First-principles data

Task: estimate the optB88-vdW on rev-vdW-DF2 geometries result for an ordered monolayer of the thiol C11H25NS (R-SH → RS* + ½ H2, R = 11-aminoundecyl) on bare Ru(0001) surface (4.54 molecules per square nanometre, with 2 in the computational cell) (remark: this kind of calculation missed its lab check; such changes were mostly too negative; noisy by about 0.05 eV).
Answer: ΔWF upon coating -2.07 eV

Task: estimate the optB88-vdW on rev-vdW-DF2 geometries result for an ordered monolayer of C6H6O (R-OH → RO* + ½ H2, R = phenyl) on bare Cu(111) surface (4.55 molecules per square nanometre, with 2 in the computational cell) (remark: this kind of calculation missed its lab check; such changes were mostly too negative; noisy by about 0.05 eV).
Answer: ΔWF upon coating -0.82 eV

Task: estimate the BEEF-vdW on rev-vdW-DF2 geometries result for an ordered monolayer of the alcohol C4H10O (R-OH → RO* + H*, R = butyl, H* on a surface anion) on pristine anatase TiO2(101) (5.17 molecules per square nanometre, with 2 in the computational cell) (remark: this kind of calculation missed its lab check; such changes were mostly too negative; protons moved, so the layer isn't quite the equation's product).
Answer: work function change upon coating (vacuum level shift, no band bending) -2.09 eV

Task: estimate the optB88-vdW on rev-vdW-DF2 geometries result for an ordered monolayer of the carboxylic acid C13H10O2 (R-COOH → RCOO* + ½ H2, R = biphenyl-4-yl) on bare W(110) surface (4.04 molecules per square nanometre, with 2 in the computational cell) (remark: this kind of calculation missed its lab check; such changes were mostly too negative; noisy by about 0.05 eV).
Answer: ΔWF upon coating -1.85 eV

Q: What does optB88-vdW on rev-vdW-DF2 geometries give for an ordered monolayer of the alcohol C18H38O (R-OH → RO* + H*, R = octadecyl, H* on a surface anion) on bare monoclinic HfO2(-111) substrate (4.58 molecules per square nanometre, with 2 in the computational cell) (remark: this kind of calculation missed its lab check; such changes were mostly too negative; protons moved, so the layer isn't quite the equation's product)?
A: The work function change upon coating (vacuum level shift, no band bending) is -1.83 eV.

Q: What does BEEF-vdW on rev-vdW-DF2 geometries give for an ordered monolayer of the carboxylic acid C5H10O2 (R-COOH → RCOO* + ½ H2, R = butyl) on bare Mo(110) surface (3.58 molecules per square nanometre, with 1 in the computational cell) (remark: this kind of calculation missed its lab check; such changes were mostly too negative; a carboxylate has bent over, and binds through its carbon too)?
A: The ΔWF upon coating is -0.76 eV.

Q: What does rev-vdW-DF2 give for an ordered monolayer of the carboxylic acid C5H10O2 (R-COOH → RCOO* + ½ H2, R = butyl) on clean (100) facet of TiN (3.74 molecules per square nanometre, with 1 in the computational cell) (remark: this kind of calculation missed its lab check; such changes were mostly too negative)?
A: The ΔWF upon coating is 0.16 eV.

Q: What does rev-vdW-DF2 give for an ordered monolayer of the sulfonic acid C8H18O3S (R-SO3H → RSO3* + H*, R = octyl, H* on a surface anion) on bare Cu2O(111) (4.84 molecules per nm², 3 per cell) (remark: this kind of calculation missed its lab check; such changes were mostly too negative; a non-stoichiometric surface may be more stable; not every molecule is bonded to the surface; protons moved, so the layer isn't quite the equation's product; includes a rearrangement of the surface)?
A: The work function change upon coating (vacuum level shift, no band bending) is -0.65 eV.